DFT results

When Pb2Br3F (C2/m) is calculated with r2SCAN+rVV10, the calculated SOC-corrected minimum direct gap is 2.46 eV. When Cs2NiP2 (Cmcm) is calculated with r2SCAN+rVV10, the effective mass of electrons is 0.75 mₑ.